Simulation summary

Q: What does GGA-PBE give for antiperovskite Sc3BIn (Pm-3m)?
A: The density of states within about 0.2 eV of the Fermi level is 0.937 states/eV per atom.

Task: estimate the LDA result for hcp Sc.
Answer: density of states within about 0.2 eV of the Fermi level 2.038 states/eV per atom

Task: estimate the GGA-PBEsol result for Zr2NiAuIn (Cmmm) (remark: doubtful: the k-mesh, or the interpolation on it, may be too coarse).
Answer: density of states within about 0.2 eV of the Fermi level 0.579 states/eV per atom

Task: estimate the GGA-PBEsol result for MnNbP2 (P-3m1).
Answer: density of states within about 0.2 eV of the Fermi level 0.553 states/eV per atom, mean Fermi velocity 3.303 10⁵ m/s, spin polarisation near the Fermi level -5.03 % and largest spin moment on one atom 1.816 μB

Q: What does r²SCAN give for CoCu3 (Fm-3m)?
A: The density of states within about 0.2 eV of the Fermi level is 0.439 states/eV per atom, the mean Fermi velocity is 7.535 10⁵ m/s, the spin polarisation near the Fermi level is -33.56 % and the largest spin moment on one atom is 1.917 μB.

Q: What does GGA-PBEsol give for Na2Ni2CS (P4mm) (+2% (001) biaxial strain)?
A: The density of states within about 0.2 eV of the Fermi level is 0.431 states/eV per atom, the energy relative to the unstrained cell is 4.692 meV/atom and the mean in-plane stress, positive in tension is 2.261 GPa.

Q: What does MS2 give for ScBN2 (P4/mmm) (under 6 GPa pressure)?
A: The density of states within about 0.2 eV of the Fermi level is 0.164 states/eV per atom and the mean Fermi velocity is 4.446 10⁵ m/s.

Q: What does GGA-PBEsol give for GaAlNBi (Pmm2)?
A: The density of states within about 0.2 eV of the Fermi level is 0.349 states/eV per atom.